formula & symmetry & method & calculated excess of the least direct gap over the band gap by G0W0, before the exciton [eV] \\
\hline
kyawthuite (BiSbO4) & C2/c & G₀W₀@r²SCAN & 0.06 \\
RbReO$_{4}$ & I4$_{1}$/a & G₀W₀@r²SCAN & 0.00 \\
Li$_{5}$AlO$_{4}$ & Pmmn & G₀W₀@r²SCAN & 0.06 \\
Pb$_{2}$HfO$_{6}$ & Pbcn & G₀W₀@r²SCAN & 0.00 \\
AlSi$_{2}$S & P-3m1 & G₀W₀@r²SCAN & 0.74 \\
SrSiO3 & Pm-3m & G₀W₀@r²SCAN & 0.74 \\
Sr$_{3}$CaSe$_{4}$ & Cmmm & G₀W₀@r²SCAN & 0.03 \\
Mg$_{3}$WN$_{4}$ & I-42m & G₀W₀@r²SCAN & 0.24 \\